MACE-MPA-0 (machine-learned potential) gives epsilon-FeSi-type nickel monosilicide a shear modulus (VRH average) of 65.34 GPa, a modulus of elasticity (Hill average) of 175.7 GPa, an elastic modulus C11 of 271.4 GPa, an elastic modulus C12 of 146.9 GPa and an elastic modulus C44 of 67.47 GPa. In the lab, NiSi (Pnma) shows a Young's modulus of 132 GPa (average in polycrystalline thin film).